{"compound": "Mn3Fe2B2", "space_group": "Amm2", "method": "r2SCAN meta-GGA", "ΔE_f [eV atom⁻¹]": -0.2}
{"compound": "Ba3Mg6Pt2Cu4", "space_group": "No. 139", "method": "r2SCAN meta-GGA", "net magnetic moment μ [μ_B/atom]": 0.0}
{"compound": "Nb2B3", "space_group": "Cmcm", "method": "r2SCAN meta-GGA", "bulk elastic modulus [GPa]": 288}
{"compound": "NbMnAs", "space_group": "Pnma", "method": "DFT (PBE)", "ΔE_f [eV atom⁻¹]": -0.4}
{"compound": "PtCuGa", "space_group": "No. 62", "method": "r2SCAN meta-GGA", "ΔE_f [eV atom⁻¹]": -0.4}
{"compound": "CsMnF4", "space_group": "No. 148", "method": "r2SCAN+U+rVV10", "largest atomic magnetic moment [Bohr magnetons]": 3.22, "net magnetization [T]": 0.44, "energy change from FM to the most stable non-FM ordering [meV per magnetic atom]": 8.1, "expt.": "CsMnF4 (phase not stated): ordered moment 4.04 μB (powder, for Mn, neutron diffraction)"}
{"compound": "ScFeCo", "space_group": "No. 63", "method": "DFT (PBE)", "ρ_calc [g cm⁻³]": 6.31, "energy above the convex hull of competing phases [meV/atom]": 10, "cohesion energy [eV atom⁻¹]": 5.00, "DOS(E_F) [per eV per atom]": 0.91}
{"compound": "Rb2PaTaSe6", "space_group": "No. 14", "method": "r2SCAN+rVV10", "ΔE_f [eV atom⁻¹]": -1.3}
{"compound": "Y4PtGa12", "space_group": "Im-3m", "method": "DFT (PBE)", "net magnetic moment μ [μ_B/atom]": 0.0}
{"compound": "Rb2ThF6", "space_group": "No. 189", "method": "r2SCAN meta-GGA", "G-modulus [GPa]": 20, "Young's modulus (Y) [GPa]": 54}
{"compound": "Li6BBiN2", "space_group": "P1", "method": "r2SCAN meta-GGA", "ρ_calc [g cm⁻³]": 3.51, "cohesion energy [eV atom⁻¹]": 3.55}
{"compound": "beta-sodium ferrite", "method": "r2SCAN+rVV10", "ρ_calc [g cm⁻³]": 3.47, "energy above the convex hull of competing phases [meV/atom]": -51, "cohesion energy [eV atom⁻¹]": 4.75, "expt.": "density 3.36 g/cm³ (β, orthorhombic, calculated from X-ray cell)"}
{"compound": "SmMgZn2", "space_group": "No. 225", "method": "r2SCAN meta-GGA", "mean atomic volume [Å^3/atom]": 20}
{"compound": "ScCrF6", "space_group": "No. 74", "method": "r2SCAN+U", "mean atomic volume [Å^3/atom]": 18}
{"compound": "ordered Ba0.5Sr0.5Zn2P2", "space_group": "No. 123", "method": "PBE0", "net magnetic moment μ [μ_B/atom]": 0.0}
{"compound": "Cs2P4O11", "space_group": "No. 5", "method": "r2SCAN meta-GGA", "calculated smallest direct band-gap energy E_g,dir [eV]": 5.85}
{"compound": "Cu4SiAs2P6", "space_group": "No. 15", "method": "HSE06 hybrid DFT", "ΔE_f [eV atom⁻¹]": -0.1}
{"compound": "LaLuSc2O6", "space_group": "No. 26", "method": "r2SCAN meta-GGA", "ΔE_f [eV atom⁻¹]": -3.8}
{"compound": "calcium hafnate (CaHfO3)", "space_group": "No. 161", "method": "r2SCANh", "ΔE_f [eV atom⁻¹]": -3.7, "expt.": "CaHfO3 (Pnma): formation enthalpy -433 kcal/mol (298 K)"}
{"compound": "CoNi2Be5", "space_group": "P4/mmm", "method": "r2SCAN meta-GGA", "mean atomic volume [Å^3/atom]": 8}
{"compound": "PbFCl-type strontium fluoroiodide", "method": "r2SCAN+rVV10", "mean atomic volume [Å^3/atom]": 26}
{"compound": "FrLiS", "space_group": "P213", "method": "HSE06 hybrid DFT", "calculated smallest direct band-gap energy E_g,dir [eV]": 3.45}
{"compound": "ZrPd2Zn", "space_group": "No. 225", "method": "r2SCAN meta-GGA", "bulk elastic modulus [GPa]": 156}
{"compound": "ScNiAl", "space_group": "No. 63", "method": "DFT (PBE)", "mean atomic volume [Å^3/atom]": 16}